Crystal & System & Method & Remark & gas permeation barrier, taken as the maximum insertion energy along the easiest path through the glass with respect to the free gas [eV] & Activation energy for diffusion, from the most stable site to the top of the easiest path through the glass [eV] & Change in the permeation barrier due to zero-point motion [eV] \\
\hline
compacted amorphous SiO$_{2}$ & one N2 molecule, passing through a ring of 8 Si and 8 O at one periodic cell's bottleneck, centred 1.95 Å from the nearest atom of the undisturbed structure, closest contact 2.39 Å between N of the gas and O of the glass & r2SCAN+rVV10 & not checked against measurements; the glass is a bond-switching model & 1.27 & 1.57 & 0.06 \\